Computed values

| Compound | Case | Theory | Excess potential energy over the defect-free crystal at t = 22.48 fs [eV] | Excess potential energy over the defect-free crystal at t = 34.98 fs [eV] | Excess potential energy over the defect-free crystal at t = 51.52 fs [eV] | Excess potential energy over the defect-free crystal at t = 76.46 fs [eV] | Excess potential energy over the defect-free crystal at t = 114.05 fs [eV] | Excess potential energy over the defect-free crystal at t = 170.71 fs [eV] |
|---|---|---|---|---|---|---|---|---|
| BN | struck B lattice atom, hexagonal BN structure, bonded to 3 N, 192-atom cell at 0 K, at r2SCAN+rVV10's lattice, kicked about 3° off [11-20], 33° from pointing at a bonded neighbour, on a line that passes 0.1 Å from the B atom 2.5 Å ahead, one trajectory after a recoil of 81 eV | r²SCAN molecular dynamics | 54.26 | 49.76 | 48.87 | 40.27 | 34.95 | 25.97 |